First-principles data

* TaW (Cm, #8): DFT (r2SCAN) T_c using a Morel–Anderson pseudopotential μ* of 0.10 0.28 K, T_c using a Morel–Anderson pseudopotential μ* of 0.16 0.00 K
* BaIr2B2 (I4/mmm, #139): DFT (r2SCAN) electrical resistivity at 300 K 28.0 uOhm cm
* MgV2O2F8 (C2/m, #12): r²SCAN and r²SCAN+rVV10 electronic dielectric constant 2.30, ε_0 − ε_∞ 2.31, index of refraction (n) 1.52, Δn 0.057, electronic zero-frequency reflectivity R(0) 0.042, α_el 12.9 Å³ per formula unit
* Fe(C4H4N8)(SCN)2·2H2O (P-1, #2), hole transport: r²SCAN with spin–orbit coupling (remark: The undoped crystal's own electrons and holes change the coefficient by 10 μV/K or more up to 10¹⁹ per cm³ at 600 K and up to 10²⁰ at 900 K, and the second set's often at heavier doping and lower temperature too. Those values, of which some even have their sign reversed, hang on the gap, and on giving electrons and holes the same relaxation time. r2SCAN usually makes a gap too narrow. HSE06 gives these bands a gap of 1.83 eV; The holes are so heavy that they may hop rather than move in bands, which the calculation assumes) highest power factor normalised by the relaxation time at 300 K 8.2 ×10¹⁰ W/(m K² s), highest power factor normalised by the relaxation time at 600 K 6.1 ×10¹⁰ W/(m K² s), highest power factor normalised by the relaxation time at 900 K 5.0 ×10¹⁰ W/(m K² s)